According to HSE06-D3(BJ)//r²SCAN+rVV10, the reaction Si4H10(g) → Si2H5* + Si2H5* (dissociative adsorption; the two halves go to facing atoms of two dimer rows) at whichever two nearby dimer atoms give the lowest path (bare Si and bare Si) on bare silicon (001) wafer surface, 2×1 reconstructed (2.36 nm² supercell) (remark: not checked against measurements) has a binding energy before reaction (negative if bound) of -1.29 eV and an energy of reaction from isolated reactants to product, at the best site identified of -3.26 eV.
According to r²SCAN+rVV10, the etch step (*O)2SiF2 + NH3(g) → (*O)SiF2(NH2) + *OH (NH3 breaking the Si-O back bond) on α-quartz SiO2(0001) with a geminal silanol density of 9.7 nm⁻² (cell area 1.44 nm²) (remark: not checked against measurements) has a binding energy of the reactant to the surface (negative if bound) of -0.81 eV, an E(product) − E(separated reactants) of 0.49 eV and a ΔEr for the best of the sites examined (separated reactants to product) of -0.01 eV.
At the r²SCAN+rVV10 level, the reaction GeCl4(g) → GeCl3* + Cl* (dissociative adsorption; GeCl3 goes to the Ge atom and Cl to the Si atom) at the two atoms of one dimer (bare Si and bare Ge) on otherwise H-covered Si(001)-2×1 (2.36 nm² cell) (remark: not checked against measurements) shows a binding energy before reaction (negative if bound) of -0.42 eV and an energy of the product relative to the separated reactants of -3.07 eV.
According to HSE06-D3(BJ)//r²SCAN+rVV10 with a ωB97M-V cluster correction, the etch step (*Ge)2(*GeBr)GeBr + HBr(g) → (*Ge)2GeBr2 + *GeHBr (HBr breaking the Ge-Ge dimer bond) on Br/Ge(100)-(2×1) with Br-Ge-Ge-Br dimers (cell area 1.28 nm²) (remark: not checked against measurements) has a binding energy of the reactant to the surface (negative if bound) of -0.20 eV and an E(product) − E(separated reactants) of 0.36 eV.
At the HSE06-D3(BJ)//r²SCAN+rVV10 level, the reaction OH* + CF3COOH → O2CCF3* + H2O (surface group's replacement) on hydroxylated monoclinic ZrO2(-111) with 4.5×10¹⁴ cm⁻² bridging OH groups (1.33 nm² supercell) (remark: not checked against measurements; a more strongly bound state lies off this path) shows a binding energy before reaction (negative if bound) of -1.29 eV.
According to RPBE//r²SCAN+rVV10, the reaction Ru(chd)(CO)3 → Ru(chd)(CO)2* + CO (neutral ligand's displacement; chd = 1,3-cyclohexadiene) on OH-terminated α-Al2O3(0001) with a bridging-OH coverage of 15.3 per nm² (1.37 nm² supercell) (remark: not checked against measurements) has a binding energy before reaction (negative if bound) of 0.26 eV, an overall reaction energy, from separated reactants to separated products of 2.35 eV, an E_rxn at the most stable site found (separated products vs. separated reactants) of 1.74 eV, an energy change from separated reactants to products still adsorbed on the surface of 2.39 eV and a product desorption energy of -0.04 eV.
According to r²SCAN+rVV10, the reaction Ru(dmbd)(CO)3 → Ru(dmbd)(CO)2* + CO* (dissociative adsorption; dmbd = 2,3-dimethylbutadiene) on bare Ru(0001) (1.01 nm² cell) (remark: not checked against measurements) has a binding energy before reaction (negative if bound) of -4.03 eV, an energy of the product relative to the separated reactants of -3.98 eV and an energy of reaction from isolated reactants to product, at the best site identified of -4.74 eV.
According to rev-vdW-DF2//r²SCAN+rVV10, the ligand transfer F* + SiHCl(CH3)2 → Cl* + SiHF(CH3)2, which hands Cl to a top In atom (originally bonded to 6 F) on InF3(01-12) (1.17 nm² cell) (remark: not checked against measurements) has an initial-state adsorption energy E_ads (negative values indicate binding) of -0.42 eV, a net reaction energy including product desorption, relative to the separated reactants of -0.71 eV, a reaction energy with products still adsorbed, relative to the separated reactants of -1.09 eV and an E_des of the gaseous product of 0.38 eV.